Formula & Symmetry & System & Method & Remark & Result & experimental value \\
\hline
iridium vanadium oxide (IrV$_2$O$_5$) & Pmn2$_1$ & - & r²SCAN+U & the magnetic order is undecided & total magnetic moment per atom 0.26 μ_B/atom & - \\
nickel niobium oxide (Ni$_3$NbO$_6$) & P$\bar{1}$ & - & r²SCAN+U & - & calculated band gap 0.75 eV & - \\
cubic indium(III) phosphide & F$\bar{4}$3m & - & r²SCAN+rVV10 & - & ρ 4.75 g/cm3; cohesive energy of the solid 3.45 eV atom⁻¹ & density = 4.79 g/cm³ (theoretical density), cohesive energy = 3.48 eV per atom \\
Mg5SiP2 & P21/c & - & r²SCAN+rVV10 & - & formation energy per atom -0.55 eV atom⁻¹ & - \\
indium hafnium nitride (InHf$_3$N$_5$) & P2$_1$/m & - & r²SCAN & - & formation energy per atom -1.43 eV atom⁻¹ & - \\
iron osmium oxide (FeOsO$_4$) & P2/c & - & r²SCAN & - & total magnetic moment per atom 0.33 μ_B/atom & - \\
CuMoTe$_2$S$_6$ & P1 & - & r²SCAN+rVV10 & - & average volume per atom 24.2 Å³ per atom & - \\
barium strontium calcium silicide (BaSrCa$_2$Si$_2$) & Pmn2$_1$ & - & r²SCAN & - & formation energy per atom -0.54 eV atom⁻¹ & - \\
Cu4Ti3S6 & P21/m & double counting: fixed, bands: r2scan, kelvin: 600 & r²SCAN+DMFT at 600 K with a fixed double counting, paramagnetic & - & band gap of the paramagnetic state from DMFT 0.0 eV; largest screened local moment along one axis from paramagnetic DMFT 0.72 μ_B; largest instantaneous local magnetic moment along one axis from DMFT 1.65 μ_B & - \\
GeAs$_2$S$_5$ & Pba2 & - & r²SCAN+rVV10 & - & formation energy per atom -0.20 eV atom⁻¹ & - \\
nickel cobalt iridium oxide (NiCoIr$_2$O$_6$) & P2/m & - & r²SCAN+U & - & ρ 9.60 g/cm3; N(E$_F$) 0.257 per eV per atom & - \\
Ra2Ge & Fm-3m & (110) surface & r²SCAN & - & γ$_{surf}$ 0.41 J/m2 & - \\
Hf-Zn compound Hf$_2$Zn & I4/mmm & - & r²SCAN & - & shear elastic modulus 65.3 GPa; Young's modulus E 165 GPa & - \\
ZrTi3CrMn3Fe4 & Cm & - & r²SCAN & - & total magnetic moment per atom 0.88 μ_B/atom & - \\
BaZrSeS$_2$ & Pnma & - & r²SCAN+rVV10 & - & average volume per atom 25.2 Å³ per atom & - \\
LuReN3 & Pnma & - & r²SCAN & - & formation energy per atom -0.85 eV atom⁻¹ & - \\